When a (101)-oriented tetragonal HfTi₃Mn₂ surface [P4/mmm] (5.7 Å slab) is calculated with MACE-MPA-0 (machine-learned potential), the surface energy γ is 2.0 J/m². When a (100)-oriented tetragonal Ti₂Pd₂Ag surface [P4/mbm] (7.4 Å slab) is calculated with r2SCAN meta-GGA, the surface energy γ is 2.0 J/m². We ran DFT (PBEsol) on a (100)-oriented orthorhombic Pd₂In surface [Pnma] (11.3 Å slab) and found that its surface energy γ is 1.4 J/m². When a (010)-oriented monoclinic In₅Cl₃I₂ surface [C2/m] (9.5 Å slab) is calculated with DFT (PBEsol), the surface energy γ is 0.1 J/m². When the (010) surface of LaPd8In2 [P-1] (18.5 Å film) is calculated with r2SCAN meta-GGA, the surface energy γ is 1.3 J/m². We ran HISS on a (110)-oriented tetragonal MgVRu₂ surface [P4/mmm] (8.4 Å slab) (remark: doubtful: it includes the strain energy of another functional's geometry) and found that its surface energy γ is 2.7 J/m². We ran TM on a (010)-oriented monoclinic ZrNbNiP surface [P2₁/m] (3.6 Å slab) (remark: doubtful: it includes the strain energy of another functional's geometry) and found that its surface energy γ is 2.6 J/m². We ran DFT-LDA on a (100)-oriented tetragonal RbLiZnO₂ surface [I-4m2] (7.0 Å slab) and found that its surface energy γ is 1.0 J/m². When the (110) surface of Ni4ZnAl3 [P4/mmm] (4.0 Å film) is calculated with SevenNet-0 (machine-learned potential), the surface energy γ is 1.4 J/m². Experimentally, Sn (I41/amd) has a mean surface energy of 0.685 J/m² (solid-vapour, at the melting point). We ran PET-OMat-S (machine-learned potential) on a (110)-oriented cubic tin surface [Pa-3] (8.5 Å slab) (remark: doubtful: the cells may differ in a second way, such as a distortion that only some of them made, so their differences needn't come from the stated change) and found that its surface energy γ is 0.3 J/m². We ran r2SCAN meta-GGA on a (001)-oriented tetragonal ScNbSi surface [P4/nmm] (14.6 Å slab) and found that its surface energy γ is 1.1 J/m². When a (11-20)-oriented trigonal Co₃PdNi₂ surface [P3m1] (6.3 Å slab) is calculated with MACE-MPA-0 (machine-learned potential), the surface energy γ is 2.1 J/m². We ran r²SCAN+rVV10 on the (001) surface of CoNi4 [I4/m] (5.2 Å film) and found that its surface energy γ is 2.9 J/m². When the (0001) surface of NbRu3 [P63/mmc] (8.7 Å film) is calculated with r2SCAN meta-GGA, the surface energy γ is 2.2 J/m². When a (110)-oriented tetragonal Ti₂CrZn surface [P4/mmm] (6.5 Å slab) is calculated with vdW-DF2 (remark: doubtful: it includes the strain energy of another functional's geometry), the surface energy γ is 1.9 J/m². When a (100)-oriented tetragonal MgZn₃O₄ surface [I4/mmm] (10.6 Å slab) is calculated with HISS (remark: doubtful: it includes the strain energy of another functional's geometry), the surface energy γ is 0.9 J/m². When a (001)-oriented B20 manganese monosilicide surface (8.9 Å slab) is calculated with DFT (PBEsol), the surface energy γ is 2.5 J/m². When a (11-20)-oriented rhombohedral BaMgAgGa surface [R3m] (4.7 Å slab) is calculated with PET-OMat-S (machine-learned potential), the surface energy γ is 0.5 J/m². We ran HSE06 hybrid DFT on the (110) surface of Ru3Pt5 [P4/mmm] (7.7 Å film) (remark: doubtful: it includes the strain energy of another functional's geometry) and found that its surface energy γ is 2.5 J/m². When a (100)-oriented tetragonal ScRhPtIn surface [I-4m2] (12.8 Å slab) is calculated with HSE06 hybrid DFT (remark: doubtful: it includes the strain energy of another functional's geometry), the surface energy γ is 1.6 J/m². We ran r2SCAN meta-GGA on a (001)-oriented tetragonal Ta₂AlO₆ surface [P4₂/mnm] (4.5 Å slab) and found that its surface energy γ is 2.9 J/m². We ran DFT-LDA on a (100)-oriented tetragonal V₄Al₃ surface [I4/mmm] (6.2 Å slab) (remark: doubtful: it includes the strain energy of another functional's geometry) and found that its surface energy γ is 2.6 J/m². When the (11-20) surface of CaZnPH [P63mc] (9.9 Å film) is calculated with r2SCAN meta-GGA, the surface energy γ is 0.8 J/m². In the lab, ZnTe (F-43m) shows a surface energy of 0.56 J/m² ((110) face, fracture energy, fracture experiments). We ran PET-MAD-S 1.6 (machine-learned potential) on a (100)-oriented tetragonal zinc telluride surface [P4₂/mnm] (7.4 Å slab) and found that its surface energy γ is 0.1 J/m². When a (100)-oriented orthorhombic Co₄Ni₃ surface [Immm] (4.9 Å slab) is calculated with vdW-DF-cx (remark: doubtful: it includes the strain energy of another functional's geometry), the surface energy γ is 3.3 J/m². When a (010)-oriented monoclinic Sc₆SiTe₅ surface [C2/m] (6.1 Å slab) is calculated with SevenNet-0 (machine-learned potential), the surface energy γ is 0.7 J/m². When a (110)-oriented monoclinic Ti₃Se₄ surface [C2/m] (6.7 Å slab) is calculated with PET-OMat-S (machine-learned potential), the surface energy γ is 0.7 J/m². When a (110)-oriented tetragonal Sc₄CoCu₃ surface [P4/mmm] (4.5 Å slab) is calculated with DFT (PBEsol), the surface energy γ is 1.4 J/m². When a (100)-oriented orthorhombic BaMg₂O₃ surface [Immm] (5.3 Å slab) is calculated with rigid-ion Morse (force field), the surface energy γ is 1.3 J/m². We ran vdW-DF-C09 on a (110)-oriented tetragonal Co₄Ni surface [I4/m] (11.6 Å slab) (remark: doubtful: it includes the strain energy of another functional's geometry) and found that its surface energy γ is 3.6 J/m². We ran HISS on a (001)-oriented monoclinic GaAlP₂ surface [P2₁/m] (12.9 Å slab) (remark: doubtful: it includes the strain energy of another functional's geometry) and found that its surface energy γ is 0.5 J/m². We ran r2SCAN meta-GGA on a (010)-oriented monoclinic Cd₃SSeTe surface [Cc] (11.3 Å slab) and found that its surface energy γ is 0.3 J/m².